Relaxed structures from a DFT study of an ordered monolayer of the alcohol C12H26O (R-OH → RO* + H*, R = dodecyl, H* on a surface anion) on bare rutile GeO2(110)

They can include metastable forms, forms that only their symmetry keeps from distorting, and reference structures, such as a clean host or a free molecule. Many lattices were held, and may come from another functional. Learned potentials proposed many of the starting structures, and made any amorphous part.

A slab (36 C, 32 Ge, 78 H and 67 O atoms), relaxed in rev-vdW-DF2 with the first 48 atoms held:
213
Lattice="9.3017 6.7217 0 -3.643 5.0413 0 0 0 48" pbc="T T F"
O 0.502 4.201 1
O 2.828 5.882 1
O 5.153 7.562 1
O 7.479 9.242 1
Ge -0.661 3.361 2.066
Ge 1.665 5.041 2.066
Ge 3.99 6.722 2.066
Ge 6.316 8.402 2.066
O 0.484 1.776 2.162
O 2.809 3.457 2.162
O -1.805 4.944 2.163
O 5.135 5.137 2.162
O 0.52 6.625 2.163
O 7.46 6.818 2.162
O 2.846 8.305 2.163
O 5.171 9.986 2.163
Ge 2.324 1.68 2.459
Ge 4.649 3.361 2.459
Ge 6.975 5.041 2.459
Ge 9.3 6.722 2.459
O 0.502 4.2 3.44
O 2.827 5.881 3.44
O 5.153 7.561 3.44
O 7.478 9.242 3.44
O 2.323 1.68 4.256
O 4.649 3.361 4.256
O 6.974 5.041 4.256
O 9.299 6.722 4.256
Ge 0.501 4.2 5.282
Ge 2.827 5.881 5.282
Ge 5.152 7.561 5.282
Ge 7.478 9.242 5.282
O 0.053 2.372 5.391
O 2.378 4.053 5.391
O -1.375 4.349 5.39
O 4.704 5.733 5.391
O 0.95 6.029 5.39
O 7.029 7.413 5.391
O 3.276 7.71 5.39
O 5.601 9.39 5.39
Ge 1.161 0.84 5.512
Ge 3.486 2.52 5.512
Ge 5.811 4.201 5.512
Ge 8.137 5.881 5.512
O 2.323 1.68 6.677
O 4.649 3.36 6.677
O 6.974 5.041 6.677
O 9.3 6.721 6.677
O 0.465 4.213 7.289
O 2.814 5.907 7.276
O 5.149 7.6 7.295
O 7.459 9.263 7.33
Ge -0.675 3.368 8.549
O 2.762 3.508 8.527
Ge 1.635 5.038 8.456
O 5.101 5.199 8.532
Ge 4.008 6.755 8.475
O 7.412 6.867 8.546
O 0.453 1.838 8.554
Ge 4.633 3.386 8.618
O -1.783 4.92 8.621
O 0.544 6.598 8.607
Ge 9.282 6.741 8.627
O 2.866 8.278 8.615
Ge 6.304 8.412 8.56
O 5.183 9.956 8.623
Ge 2.313 1.697 8.655
Ge 6.96 5.061 8.667
O 2.85 5.845 9.676
O 0.525 4.211 9.776
O 5.148 7.54 9.799
O 7.491 9.216 9.807
O 4.563 3.483 10.494
O 9.219 6.817 10.489
O 2.294 1.768 10.573
O 6.895 5.129 10.587
Ge 2.805 5.916 11.454
O -1.403 4.379 11.636
O 3.195 7.711 11.62
Ge 0.46 4.27 11.73
O 0.98 6.09 11.677
Ge 7.448 9.278 11.728
O 5.584 9.434 11.666
Ge 1.096 0.862 11.773
O 0.044 2.447 11.806
Ge 3.498 2.605 11.808
Ge 5.735 4.228 11.818
Ge 8.136 5.955 11.813
Ge 5.082 7.64 11.808
O 2.341 4.148 11.864
O 4.613 5.805 11.9
O 6.957 7.469 11.913
O 4.641 3.374 13
O -3.627 5.051 12.958
O -1.296 6.705 13.047
O 3.347 10.049 13.061
H -0.759 5.949 13.473
H 3.923 9.273 13.465
O 0.162 4.529 13.648
O -1.769 2.8 13.74
O 4.798 8.003 13.663
H -0.988 3.454 13.867
H 2.021 5.361 14.058
H 3.03 7.041 14.207
H 4.53 6.067 14.409
H 8.38 7.732 14.449
C 1.31 4.654 14.517
C 4.096 7.078 14.516
H 1.821 3.677 14.586
H 6.625 7.981 14.719
C 7.611 8.453 14.754
H 0.737 7.264 15.341
H -0.793 6.457 15.717
H 3.925 9.665 15.728
H -2.003 4.39 15.864
C 0.957 5.164 15.901
C 0.269 6.526 16.021
C 4.167 7.516 15.976
H 2.412 8.794 16.003
C -1.394 2.32 16.12
H -0.319 2.567 16.2
H 5.223 7.555 16.297
C 3.475 8.839 16.312
H 5.993 10.034 16.333
H 0.364 4.412 16.446
H 1.921 5.222 16.437
C -2.242 3.53 16.517
H 3.702 6.707 16.573
H 7.744 8.223 16.848
H 3.65 4.064 17.135
H 2.194 3.142 17.543
C 0.359 7.001 17.473
H 6.943 6.258 17.612
H 1.218 0.991 17.746
H 1.426 7.116 17.742
C 3.267 3.255 17.79
C 3.576 9.164 17.804
H 5.455 5.372 17.948
C -2.033 3.918 17.98
H -0.026 6.203 18.137
H 4.643 9.211 18.096
H -0.95 4.031 18.186
C 6.529 5.423 18.211
H 9.102 6.761 18.193
C -2.76 5.196 18.389
H 3.148 8.327 18.393
H 6.935 9.807 18.631
H 3.021 5.778 18.999
C 3.411 3.663 19.256
H 1.586 4.821 19.382
H 4.484 3.784 19.497
H 6.387 7.877 19.53
C 2.66 4.939 19.628
H 0.678 2.634 19.662
C 6.676 5.741 19.7
H 3.055 2.833 19.896
C -2.549 5.559 19.857
H 4.905 6.978 19.855
H 7.751 5.8 19.959
H -0.728 1.656 20.088
H -1.464 5.678 20.056
C 5.979 7.034 20.121
C 0.353 1.78 20.288
H 6.273 4.898 20.296
H -2.874 4.712 20.493
H 2.391 7.425 20.862
C 2.8 5.315 21.103
H 0.963 6.448 21.214
H 3.87 5.445 21.35
H 5.806 9.48 21.442
C 2.031 6.578 21.481
H 0.085 4.229 21.607
C 6.118 7.347 21.611
H 2.448 4.472 21.728
H 4.332 8.559 21.744
C 0.557 2.121 21.763
H 7.191 7.421 21.874
H 1.638 2.267 21.962
H -1.295 3.207 22.01
C 5.4 8.63 22.026
C -0.218 3.356 22.217
H 5.722 6.499 22.203
H 0.256 1.254 22.383
H 5.371 4.013 22.696
H 3.931 3.034 22.971
C 2.132 6.952 22.96
H 3.193 7.097 23.237
C 1.336 8.213 23.299
H 5.165 11.069 23.31
C 5.508 8.947 23.518
H -0.536 5.775 23.554
H 1.771 6.108 23.578
H 3.703 10.13 23.605
C -0.028 3.678 23.698
H 6.574 9.037 23.803
H 1.049 3.84 23.907
H -1.898 4.728 23.944
C 4.763 10.226 23.905
H 5.11 8.097 24.107
C -0.827 4.896 24.16
H -0.32 2.796 24.305
C 1.36 8.583 24.781
H 4.453 4.479 24.971
H 2.392 8.722 25.141
H 0.897 7.794 25.394
C 4.849 10.561 25.393
C -0.641 5.204 25.644
H 7.937 6.441 25.632
H 5.894 10.706 25.711
H 0.418 5.404 25.878
H -1.227 6.083 25.956
H 4.427 9.748 26.007
H -0.958 4.352 26.268

A slab (36 C, 32 Ge, 78 H and 67 O atoms), relaxed in rev-vdW-DF2 with the first 48 atoms held:
213
Lattice="-10.6193 0 0 1.3176 -6.7217 0 0 0 48" pbc="T T F"
O -2.831 -5.881 1
O -0.506 -4.201 1
O -8.799 -2.521 1
O -6.474 -0.84 1
Ge -1.668 -5.041 2.066
Ge 0.657 -3.361 2.066
Ge -7.637 -1.68 2.066
Ge -5.311 0 2.066
O -0.524 -6.626 2.162
O -5.138 -5.138 2.163
O -8.818 -4.945 2.162
O -2.813 -3.458 2.163
O -6.492 -3.265 2.162
O -0.488 -1.777 2.163
O -4.167 -1.585 2.162
O -8.781 -0.097 2.163
Ge -6.978 -5.041 2.459
Ge -4.652 -3.361 2.459
Ge -2.327 -1.68 2.459
Ge -0.002 0 2.459
O -2.831 -5.882 3.44
O -0.506 -4.202 3.44
O -8.8 -2.521 3.44
O -6.474 -0.841 3.44
O -6.978 -5.041 4.256
O -4.653 -3.361 4.256
O -2.328 -1.68 4.256
O -0.002 0 4.256
Ge -2.832 -5.882 5.282
Ge -0.506 -4.202 5.282
Ge -8.8 -2.521 5.282
Ge -6.475 -0.841 5.282
O -0.955 -6.03 5.391
O -4.708 -5.734 5.39
O -9.249 -4.35 5.391
O -2.383 -4.053 5.39
O -6.923 -2.669 5.391
O -0.058 -2.373 5.39
O -4.598 -0.989 5.391
O -8.351 -0.692 5.39
Ge -8.141 -5.882 5.512
Ge -5.816 -4.201 5.512
Ge -3.49 -2.521 5.512
Ge -1.165 -0.841 5.512
O -6.978 -5.042 6.677
O -4.653 -3.361 6.677
O -2.328 -1.681 6.677
O -0.002 -0.001 6.677
O -2.806 -5.915 7.325
O -0.506 -4.235 7.296
O -8.779 -2.556 7.275
O -6.441 -0.852 7.296
O -5.094 -5.195 8.538
O -2.777 -3.518 8.54
Ge 0.64 -3.392 8.477
O -0.44 -1.831 8.528
Ge -7.606 -1.681 8.463
O -8.745 -0.158 8.521
O -0.534 -6.6 8.625
Ge -6.961 -5.069 8.621
Ge -1.658 -5.055 8.555
O -8.84 -4.92 8.613
O -6.511 -3.238 8.611
Ge -2.311 -1.704 8.627
O -4.191 -1.564 8.621
Ge -5.297 -0.014 8.55
Ge -4.636 -3.387 8.653
Ge -10.606 -0.021 8.657
O -8.816 -2.485 9.676
O -2.843 -5.866 9.797
O -0.506 -4.176 9.8
O -6.509 -0.834 9.797
O -6.902 -5.168 10.492
O -2.238 -1.791 10.491
O -4.591 -3.466 10.558
O -10.533 -0.1 10.582
Ge -8.766 -2.565 11.451
O -0.917 -6.077 11.648
O -9.176 -4.349 11.633
O -4.562 -1.037 11.623
Ge -2.769 -5.962 11.7
O -6.943 -2.726 11.673
Ge -8.074 -5.906 11.816
Ge -5.811 -4.291 11.784
Ge -0.453 -4.253 11.822
Ge -3.406 -2.564 11.781
Ge -6.441 -0.902 11.775
Ge -1.163 -0.914 11.815
O -4.643 -5.802 11.875
O -2.345 -4.154 11.892
O 0.051 -2.415 11.868
O -8.337 -0.817 11.954
O -6.954 -5.065 12.977
O -4.704 -3.295 13.007
O -2.298 -1.739 12.969
O 1.268 -6.668 13.071
H -5.231 -2.494 13.398
H 0.659 -5.926 13.459
O -0.213 -4.567 13.665
O -6.043 -1.194 13.668
O -2.713 -6.241 13.794
H -4.713 -0.267 13.884
H -9.798 -2.772 14.034
H -4.247 -4.94 14.287
H -8.888 -4.279 14.371
H -2.591 -4.295 14.433
C 0.736 -3.798 14.438
H -7.502 -2.457 14.471
C -3.232 -5.161 14.634
H -8.741 -0.396 14.695
C -6.915 -1.568 14.767
H -5.98 -6.201 15.09
C -7.806 -0.44 15.277
H -1.609 -2.691 15.543
H -6.227 -1.895 15.572
H -0.248 -1.614 15.817
C 0.289 -3.701 15.887
C -3.299 -5.46 16.124
H -0.131 -4.678 16.195
H -5.136 -4.338 16.201
C -0.699 -2.568 16.157
H -3.775 -6.442 16.31
H -9.428 -3.549 16.511
H -3.694 -3.362 16.466
H -2.294 -5.492 16.581
H -8.693 -6.225 16.698
C -4.16 -4.333 16.724
C -8.126 -0.559 16.771
H -7.291 -5.183 16.945
H -8.596 -1.537 16.992
C -7.732 -6.155 17.243
H -2.905 -1.36 17.409
H -7.185 -0.537 17.355
C -1.052 -2.462 17.638
H -1.481 -0.343 17.64
H -1.53 -3.404 17.973
C -1.959 -1.283 17.98
H -6.306 -3.3 18.067
C -4.427 -4.362 18.228
H -0.117 -2.38 18.228
H -4.902 -2.254 18.305
H -4.885 -5.329 18.514
H 0.734 -5.085 18.634
C -5.356 -3.211 18.632
C -8.001 -6.141 18.75
H -3.478 -4.292 18.79
H -8.483 -4.035 18.843
H -9.763 -0.386 19.057
C -8.924 -4.996 19.175
H -7.04 -6.063 19.296
H -4.132 -0.123 19.293
H -1.406 -5.8 19.503
C -2.261 -1.191 19.475
H -2.718 -2.141 19.815
C -3.177 -0.029 19.846
H -7.542 -2.063 19.905
H -1.309 -1.102 20.034
C -5.668 -3.126 20.125
H -6.138 -1.014 20.124
H -6.127 -4.077 20.462
H -0.46 -3.866 20.507
C -6.596 -1.961 20.474
C -9.198 -4.925 20.677
H -4.725 -3.027 20.695
H -9.676 -2.814 20.711
H 0.975 -5.88 21.017
C 0.495 -3.767 21.058
H -4.029 -5.618 21.168
H -8.241 -4.828 21.224
C -2.146 -6.663 21.345
H -2.632 -4.556 21.358
C -3.073 -5.508 21.716
H -3.908 -0.895 21.688
H -8.793 -0.802 21.73
H -1.19 -6.563 21.895
H -6.082 -6.458 21.929
C -6.912 -1.844 21.966
H -7.365 -2.791 22.32
C -7.848 -0.681 22.295
H -1.687 -2.629 22.367
H -5.969 -1.73 22.535
C 0.203 -3.669 22.556
H -0.293 -1.561 22.559
H -0.24 -4.621 22.907
C -0.732 -2.514 22.917
H -5.255 -4.384 23.012
H -9.464 -3.558 23.112
C -3.359 -5.396 23.213
H -3.874 -3.299 23.168
H -8.728 -6.24 23.518
H -3.795 -6.348 23.577
C -4.303 -4.243 23.556
H -7.345 -5.165 23.725
H -2.407 -5.273 23.764
C -8.165 -0.545 23.785
C -7.794 -6.106 24.095
H -8.611 -1.49 24.153
H -2.944 -1.381 24.264
C -1.021 -2.405 24.415
H -7.223 -0.416 24.353
H -1.553 -0.288 24.442
H -1.447 -3.361 24.771
C -1.968 -1.258 24.764
H -0.067 -2.281 24.96
C -4.581 -4.104 25.051
H -5.288 -3.284 25.258
H -5.015 -5.031 25.46
C -8.125 -5.964 25.58
H -3.655 -3.897 25.612
H -8.817 -5.126 25.761
H -2.153 -1.197 25.848
H -9.918 -0.157 25.971
H -7.217 -5.782 26.176

A slab (36 C, 32 Ge, 78 H and 67 O atoms), relaxed in rev-vdW-DF2 with the first 48 atoms held:
213
Lattice="4.6508 3.3609 0 -7.286 10.0826 0 0 0 48" pbc="T T F"
O 0.502 4.201 1
O 2.828 5.882 1
O -3.141 9.242 1
O -0.815 10.923 1
Ge -0.66 3.361 2.066
Ge 1.665 5.041 2.066
Ge -4.303 8.402 2.066
Ge -1.978 10.083 2.066
O 0.484 1.776 2.162
O 2.809 3.457 2.162
O -1.805 4.944 2.163
O 0.52 6.625 2.163
O -3.159 6.818 2.162
O -0.833 8.498 2.162
O -5.448 9.986 2.163
O -3.123 11.666 2.163
Ge 2.324 1.68 2.459
Ge 4.649 3.361 2.459
Ge -1.319 6.722 2.459
Ge 1.006 8.402 2.459
O 0.502 4.2 3.44
O 2.827 5.881 3.44
O -3.141 9.242 3.44
O -0.816 10.922 3.44
O 2.323 1.68 4.256
O 4.649 3.361 4.256
O -1.32 6.722 4.256
O 1.006 8.402 4.256
Ge 0.502 4.2 5.282
Ge 2.827 5.881 5.282
Ge -3.141 9.242 5.282
Ge -0.816 10.922 5.282
O 0.053 2.372 5.391
O 2.378 4.053 5.391
O -1.375 4.349 5.39
O 0.95 6.029 5.39
O -3.59 7.413 5.391
O -1.264 9.094 5.391
O -5.018 9.39 5.39
O -2.693 11.07 5.39
Ge 1.161 0.84 5.512
Ge 3.486 2.52 5.512
Ge -2.482 5.881 5.512
Ge -0.157 7.562 5.512
O 2.323 1.68 6.677
O 4.649 3.36 6.677
O -1.32 6.721 6.677
O 1.006 8.402 6.677
O 0.512 4.189 7.274
O 2.837 5.868 7.307
O -3.133 9.232 7.292
O -0.808 10.912 7.282
Ge -0.629 3.374 8.506
Ge 1.643 5.015 8.508
Ge -4.319 8.383 8.492
Ge -1.955 10.091 8.493
O 0.455 1.804 8.599
O 2.792 3.492 8.602
O -1.778 4.893 8.56
O 0.561 6.583 8.56
Ge -1.306 6.704 8.637
O -3.187 6.853 8.606
O -0.858 8.536 8.606
O -5.418 9.934 8.568
O -3.085 11.621 8.572
Ge -4.961 11.758 8.637
Ge 1.012 8.394 8.66
Ge -2.629 13.432 8.659
O -1.823 2.524 9.721
O -3.161 9.268 9.697
O 0.504 4.198 9.787
O -0.822 10.931 9.79
O -1.264 6.644 10.51
O -4.951 11.734 10.522
O 1.046 8.345 10.592
O -2.611 13.409 10.597
Ge 2.837 5.866 11.495
Ge -3.126 9.225 11.479
O -3.541 7.439 11.685
O -1.298 9.06 11.693
O 2.412 4.089 11.839
Ge -2.433 5.882 11.825
Ge -0.176 7.504 11.831
Ge -0.786 10.881 11.836
O -2.679 10.991 11.839
Ge -3.813 12.545 11.824
O 0.002 2.354 11.857
O -1.382 4.272 11.896
O 1.032 6.015 11.889
O -4.953 9.352 11.854
Ge -6.088 10.926 11.852
Ge 0.524 4.183 12.067
O 2.314 1.693 13.008
O -1.309 6.692 13
O 0.936 8.479 13.075
O -2.59 13.357 13.055
H 0.342 9.216 13.482
O -0.637 10.541 13.67
H 4.138 3.732 13.82
O 0.669 4.19 13.879
H -1.302 3.495 14.166
H -3.452 7.847 14.427
H -4.746 9.091 14.362
H 2.251 3.834 14.591
C -4.541 8.025 14.571
C -0.368 3.664 14.731
O 3.182 3.92 14.965
H -0.04 2.683 15.113
H -3.4 12.036 15.107
H -1.04 5.576 15.412
C 3.571 2.779 15.771
H -1.101 9.066 15.768
C -0.666 4.64 15.862
H -4.003 5.724 16.032
C -4.934 7.693 16.008
H 1.675 1.835 16.159
H -1.281 11.477 16.219
H -2.551 3.657 16.297
C -0.3 9.561 16.348
H -2.828 13.209 16.332
H 0.277 4.89 16.385
C 2.513 2.275 16.732
H -4.22 8.22 16.671
C -1.684 4.062 16.857
H -3.679 10.515 17.038
H -0.711 2.143 17.157
H 2.103 3.112 17.326
H -2.08 4.88 17.486
H -1.798 7.576 17.741
C -4.159 11.301 17.655
C -1.114 2.971 17.768
H -0.071 7.2 17.774
C -0.52 9.321 17.845
H -5.949 10.146 18.039
H 1.675 5.316 18.198
C -0.836 7.869 18.21
H -1.346 9.968 18.203
H -3.342 11.766 18.242
H -0.255 3.387 18.332
H -4.27 6.289 18.401
C -5.148 10.647 18.617
C 2.52 5.762 18.759
H -3.963 8.862 18.938
H 3.596 3.911 19.085
H 1.636 1.344 19.221
H 2.087 6.583 19.362
C -4.483 9.63 19.545
H -0.572 5.503 19.639
C 3.125 4.711 19.69
H -2.279 5.963 19.712
C -0.91 7.64 19.722
H -1.604 11.806 19.909
H 1.301 3.612 20.088
C -1.277 6.21 20.119
H -3.692 10.136 20.134
H 0.07 7.901 20.172
H -1.642 8.343 20.167
H -0.7 1.81 20.268
C -5.46 8.945 20.498
C 2.125 4.084 20.661
H -4.292 7.148 20.797
H -4.054 12.333 20.972
H -5.973 9.71 21.112
H 1.655 4.88 21.27
C -4.794 7.919 21.413
H -0.953 3.839 21.52
C 2.762 3.044 21.584
H -2.655 4.309 21.628
C -1.276 5.975 21.631
H -1.926 10.116 21.798
H 0.956 1.932 22.006
C -1.645 4.544 22.022
H -0.272 6.217 22.035
H -3.991 8.415 21.994
H 3.59 3.518 22.147
H -1.977 6.683 22.115
C -1.118 10.606 22.377
C 1.782 2.409 22.57
H 0.001 8.778 22.67
H -4.356 10.68 22.874
H -1.616 11.378 22.995
H 1.313 3.203 23.184
C -0.457 9.574 23.289
H -1.3 2.154 23.382
C -1.624 4.284 23.528
H 1.65 5.979 23.491
C -4.858 11.454 23.489
H -2.271 8.489 23.747
H -4.272 6.692 23.837
H -6.652 10.303 23.84
C -1.995 2.845 23.893
H -0.617 4.513 23.929
H -2.318 4.982 24.034
H -4.054 11.936 24.081
C -1.423 8.948 24.294
C -5.85 10.781 24.437
H -0.34 7.097 24.554
H -4.708 8.949 24.762
H -1.864 9.745 24.923
H 0.936 1.471 25.05
C -0.774 7.893 25.189
C -5.203 9.739 25.349
C 2.676 5.938 25.397
H 2.438 4.886 25.625
H -2.6 6.802 25.675
H 0.076 8.351 25.731
H -0.981 2.793 25.824
H 1.945 6.571 25.924
H -5.944 9.256 26.005
H -4.435 10.2 25.993
C -1.748 7.277 26.192
H -1.264 6.506 26.811
H -2.159 8.044 26.868

A slab (24 C, 24 Ge, 52 H and 50 O atoms), relaxed in rev-vdW-DF2 with the first 36 atoms held:
150
Lattice="-8.2938 1.6804 0 1.3176 -6.7217 0 0 0 48" pbc="T T F"
O -0.506 -4.201 1
O -6.474 -0.84 1
O -4.149 0.84 1
Ge -1.668 -5.041 2.066
Ge 0.657 -3.361 2.066
Ge -5.311 0 2.066
O -5.138 -5.138 2.163
O -2.813 -3.458 2.163
O -6.492 -3.265 2.162
O -0.488 -1.777 2.163
O -4.167 -1.585 2.162
O -1.841 0.096 2.162
Ge -4.652 -3.361 2.459
Ge -2.327 -1.681 2.459
Ge -0.002 0 2.459
O -0.506 -4.202 3.44
O -6.474 -0.841 3.44
O -4.149 0.84 3.44
O -4.653 -3.361 4.256
O -2.328 -1.681 4.256
O -0.002 0 4.256
Ge -0.506 -4.202 5.282
Ge -6.475 -0.841 5.282
Ge -4.149 0.84 5.282
O -0.955 -6.03 5.391
O -2.383 -4.053 5.39
O -6.923 -2.669 5.391
O -0.058 -2.373 5.39
O -4.598 -0.989 5.391
O -6.026 0.988 5.39
Ge -5.816 -4.201 5.512
Ge -3.49 -2.521 5.512
Ge -1.165 -0.841 5.512
O -4.653 -3.361 6.677
O -2.328 -1.681 6.677
O -0.002 -0.001 6.677
O -0.509 -4.188 7.273
O -6.466 -0.82 7.302
O -4.178 0.836 7.299
Ge -1.69 -5.046 8.451
Ge -7.62 -1.662 8.47
O -5.116 -5.179 8.612
O -2.783 -3.496 8.57
O -6.53 -3.221 8.565
O -0.458 -1.813 8.595
Ge -2.338 -1.671 8.647
O -4.203 -1.533 8.554
Ge -5.317 -0.001 8.566
O -1.875 0.147 8.558
Ge 1.31 -6.716 8.655
Ge -4.655 -3.351 8.653
O -0.505 -4.215 9.683
O -2.799 -5.867 9.783
O -6.489 -0.868 9.797
O -4.662 -3.308 10.523
O -2.365 -1.654 10.521
O 1.27 -6.676 10.577
Ge -0.526 -4.182 11.465
Ge -2.845 -5.85 11.707
O -0.092 -2.404 11.726
O -6.028 1.007 11.671
Ge -5.782 -4.153 11.794
O -2.34 -4.047 11.794
O -4.625 -0.935 11.757
Ge -1.227 -0.857 11.803
Ge -6.492 -0.825 11.768
O -0.95 -5.954 11.865
O -7.013 -2.656 11.863
Ge -3.514 -2.485 11.912
O -4.697 -3.336 13.004
O -2.324 -1.652 13.013
O -8.259 1.627 13.06
H -7.703 0.905 13.489
O -3.055 -5.817 13.73
O -6.57 -0.503 13.665
H -5.166 0.291 13.926
H -1.136 -5.375 14.315
H 0.043 -3.242 14.278
H -6.687 -2.439 14.451
C -7.181 -1.458 14.557
C -1.981 -5.958 14.711
H -2.992 -0.294 14.743
H -3.673 -3.725 15.586
H -1.952 -3.355 15.623
H -7.01 1.18 15.64
H -0.357 -1.148 15.803
C -7.087 -0.961 15.993
C -2.407 -5.432 16.065
C -2.739 -3.939 16.138
C -7.623 0.456 16.211
H -6.033 -1.017 16.329
H -4.573 0.695 16.451
H 0.646 -3.356 16.626
H -1.562 -5.649 16.747
H -5.979 -3.747 17.333
H -2.415 -1.396 17.259
H -4.142 -1.772 17.352
H 0.612 -5.878 17.482
C -2.845 -3.49 17.597
C -7.62 0.866 17.683
C -3.159 -2.01 17.804
C -6.676 -4.391 17.906
H -3.613 -4.099 18.116
H -1.891 -3.724 18.111
H -6.614 0.683 18.111
H -0.017 -1.466 18.254
H -6.291 -1.878 19.042
H -2.747 0.483 19.002
H -4.467 0.098 19.122
H 0.294 -3.978 19.207
C -3.161 -1.621 19.285
C -6.655 -3.984 19.38
C -3.474 -0.149 19.547
C -6.993 -2.513 19.617
H -2.172 -1.865 19.722
H -5.651 -4.199 19.799
H -3.891 -2.254 19.828
H 0.934 -6.302 19.948
H -1.745 -4.387 20.674
H -6.583 -0.004 20.729
H -3.457 -4.784 20.847
H 0.002 -2.099 20.902
C -3.451 0.237 21.027
C -6.952 -2.105 21.091
C -2.452 -5.008 21.259
C -7.284 -0.63 21.314
H -5.947 -2.322 21.503
H -2.454 0.005 21.452
H -4.171 -0.39 21.588
H 0.636 -4.414 21.669
H -2.036 -2.49 22.309
H -5.591 -4.825 22.386
H -3.742 -2.897 22.505
H -0.315 -0.224 22.558
C -2.403 -4.577 22.724
C -7.242 -0.201 22.781
C -2.734 -3.096 22.917
C -7.602 1.272 22.98
H -1.395 -4.785 23.137
H -6.23 -0.391 23.192
H -3.107 -5.194 23.316
H 0.361 -2.513 23.371
C -6.256 -5.005 24.441
C -2.678 -2.64 24.373
H -6.501 -3.936 24.544
H -2.905 -1.565 24.468
H -1.678 -2.81 24.805
H -5.258 -5.164 24.884
H -3.404 -3.192 24.991
H -0.004 -0.535 25.044

A slab (24 C, 24 Ge, 52 H and 50 O atoms), relaxed in rev-vdW-DF2 with the first 36 atoms held:
150
Lattice="-8.2938 1.6804 0 1.3176 -6.7217 0 0 0 48" pbc="T T F"
O -0.506 -4.201 1
O -6.474 -0.84 1
O -4.149 0.84 1
Ge -1.668 -5.041 2.066
Ge 0.657 -3.361 2.066
Ge -5.311 0 2.066
O -5.138 -5.138 2.163
O -2.813 -3.458 2.163
O -6.492 -3.265 2.162
O -0.488 -1.777 2.163
O -4.167 -1.585 2.162
O -1.841 0.096 2.162
Ge -4.652 -3.361 2.459
Ge -2.327 -1.681 2.459
Ge -0.002 0 2.459
O -0.506 -4.202 3.44
O -6.474 -0.841 3.44
O -4.149 0.84 3.44
O -4.653 -3.361 4.256
O -2.328 -1.681 4.256
O -0.002 0 4.256
Ge -0.506 -4.202 5.282
Ge -6.475 -0.841 5.282
Ge -4.149 0.84 5.282
O -0.955 -6.03 5.391
O -2.383 -4.053 5.39
O -6.923 -2.669 5.391
O -0.058 -2.373 5.39
O -4.598 -0.989 5.391
O -6.026 0.988 5.39
Ge -5.816 -4.201 5.512
Ge -3.49 -2.521 5.512
Ge -1.165 -0.841 5.512
O -4.653 -3.361 6.677
O -2.328 -1.681 6.677
O -0.002 -0.001 6.677
O -2.833 -5.834 7.306
O -0.552 -4.186 7.307
O -6.495 -0.81 7.273
Ge 0.622 -3.363 8.47
O -6.533 -3.204 8.508
O -4.205 -1.529 8.542
Ge -5.299 0.032 8.468
O -1.888 0.152 8.535
Ge 1.295 -6.692 8.629
O -5.121 -5.164 8.612
Ge -1.678 -5.028 8.596
O -2.8 -3.477 8.649
Ge -4.673 -3.341 8.634
O -0.47 -1.801 8.616
Ge -2.341 -1.655 8.647
O -6.446 -0.88 9.673
O -0.47 -4.206 9.807
O -4.157 0.805 9.803
O 1.226 -6.578 10.5
O -4.765 -3.259 10.548
O -2.396 -1.546 10.558
Ge -6.516 -0.791 11.452
O -2.432 -3.992 11.584
O -0.049 -2.283 11.618
O -6.102 0.988 11.617
Ge -3.527 -2.474 11.742
Ge -2.892 -5.814 11.802
Ge -5.899 -4.166 11.815
Ge -0.562 -4.112 11.818
Ge -1.173 -0.726 11.818
O -1.026 -5.95 11.884
O -6.943 -2.533 11.922
O -4.687 -0.949 11.9
O 1.302 -6.681 12.997
O -4.602 -3.416 13.031
O -2.313 -1.709 13.036
H -4.019 -4.205 13.428
H -1.734 -2.474 13.466
O -3.147 -5.457 13.632
O -0.858 -3.738 13.625
H -6.216 0.273 14.211
H -7.223 -1.722 14.385
H -4.694 -0.668 14.402
C -5.143 0.336 14.499
H 0.41 -5.042 14.624
C 0.148 -3.969 14.628
H -3.589 -3.773 15.587
H 0.093 -1.444 15.607
H -1.634 -1.802 15.663
H -5.248 -4.37 15.767
C -5.037 0.818 15.939
C -0.352 -3.539 15.995
C -0.667 -2.046 16.144
C -4.218 -4.476 16.165
H -1.231 -4.145 16.277
H -3.983 0.737 16.264
H -5.615 0.113 16.567
H 0.449 -3.807 16.711
H 0.997 -6.244 17.265
H -3.859 -1.961 17.277
H -2.037 0.078 17.413
H -5.561 -2.404 17.46
C -4.186 -4.068 17.636
C -0.709 -1.622 17.613
C -1.037 -0.147 17.835
C -4.547 -2.601 17.864
H -3.173 -4.257 18.045
H 0.273 -1.845 18.076
H -4.871 -4.714 18.22
H -1.444 -2.247 18.158
H 0.703 -4.367 18.997
H -4.135 -0.085 18.991
H -1.01 -4.768 19.157
H -5.842 -0.504 19.185
C 0.316 -6.472 19.312
C -4.495 -2.191 19.336
C -0.006 -5.001 19.565
C -4.828 -0.72 19.578
H -6.975 -5.021 19.724
H -3.483 -2.406 19.736
H -5.189 -2.828 19.919
H -1.71 -0.385 19.878
H -3.087 -4.932 20.679
H 0.411 -2.503 20.672
H -4.791 -5.35 20.884
H -1.295 -2.914 20.87
C 0.043 -4.602 21.04
C -4.763 -0.311 21.05
C -3.776 -5.559 21.278
C -0.283 -3.127 21.269
H -7.243 -3.143 21.447
H -3.749 -0.525 21.445
H -0.66 -5.232 21.619
H -5.456 -0.942 21.64
H -3.381 -3.031 22.334
H 0.117 -0.6 22.31
H -1.582 -1.029 22.526
H -5.077 -3.469 22.55
C -3.707 -5.128 22.743
C -0.218 -2.691 22.732
C -4.06 -3.654 22.947
C -0.566 -1.215 22.926
H -2.689 -5.32 23.136
H -7.496 -1.205 23.13
H -0.905 -3.316 23.335
H -5.707 0.964 23.346
C -3.993 -3.207 24.406
C -0.5 -0.755 24.381
H 0.578 -6.405 24.477
H -4.233 -2.137 24.513
H -2.985 -3.368 24.824
H -7.787 0.769 24.802
H -4.704 -3.775 25.028
H -1.212 -1.316 25.009
